Calculations on a 2D form of monoclinic WSSe [No. 6] (4 layers) with r2SCAN+D3(BJ) yield an electron effective mass m* of 0.46 mₑ. Calculations on monoclinic WMo4S4Se6 [No. 8] with DFT-LDA yield an electron effective mass m* of 0.64 mₑ. Calculations on KScSeTe [R3m] with DFT-LDA yield an electron effective mass m* of 0.66 mₑ. With HISS+SOC, we obtain for orthorhombic copper indium ditelluride [No. 31] an electron effective mass m* of 0.08 mₑ. As measured, CuInTe2 (I-42d) has an electron mass of 0.16 m_e (density-of-states, from fit to transport data, fit to electrical data). Calculations on CsAsS3 [Immm] with GGA-PBEsol yield an electron effective mass m* of 0.95 mₑ. With PBEsol+D3, we obtain for BaN3Br [P21/m] an electron effective mass m* of 0.95 mₑ. With r²SCAN, we obtain for rhombohedral InAl4P3Sb2 [No. 160] an electron effective mass m* of 0.38 mₑ. With r2SCAN+SOC, we obtain for K3F2Br [Immm] an electron effective mass m* of 0.48 mₑ. Calculations on tetragonal K4InCl5 [No. 87] with GGA-PBEsol yield an electron effective mass m* of 0.59 mₑ. With TASK, we obtain for Na2CdSiSe2S2 [C2] an electron effective mass m* of 0.94 mₑ. Calculations on a 2D form of rhombohedral SbSeCl [No. 166] (5 layers) with PBEsol+D3(BJ) yield an electron effective mass m* of 0.18 mₑ. With r²SCAN, we obtain for tetragonal Sr4PbSe5 [No. 87] an electron effective mass m* of 0.26 mₑ. Calculations on monoclinic Ag2N2C2SO [No. 6] with DFT-LDA yield an electron effective mass m* of 0.70 mₑ. With DFT-LDA, we obtain for Te4AsP3S2 [Cm] (remark: doubtful) an electron effective mass m* of 0.09 mₑ. With r2SCAN+rVV10, we obtain for a 2D form of rhombohedral magnesium diiodide [No. 166] (2 layers) an electron effective mass m* of 0.40 mₑ. With BEEF-vdW, we obtain for trigonal Ti3SiO8 [No. 156] an electron effective mass m* of 1.34 mₑ. With DFT-LDA, we obtain for rhombohedral calcium zirconium trioxide [No. 148] an electron effective mass m* of 1.80 mₑ. Calculations on a 2D form of tetragonal Bi2O2BrI [No. 99] (2 layers) with DFT-LDA yield an electron effective mass m* of 0.22 mₑ. Calculations on orthorhombic BaCaCdPAs [No. 36] with r²SCAN yield an electron effective mass m* of 0.36 mₑ. With r²SCAN, we obtain for KSrCaBiO5 [Imm2] an electron effective mass m* of 0.58 mₑ. Calculations on monoclinic Mg2Sn2GeO8 [No. 12] with DFT-LDA yield an electron effective mass m* of 0.29 mₑ. With r²SCAN, we obtain for trigonal SnGeSiO6 [No. 149] an electron effective mass m* of 0.28 mₑ. With AM05, we obtain for monoclinic Li4SO3H4 [No. 6] an electron effective mass m* of 0.51 mₑ. With GLLB-SC, we obtain for a 2D form of monoclinic HfPt2S2Se4 [No. 12] (2 layers) an electron effective mass m* of 0.76 mₑ.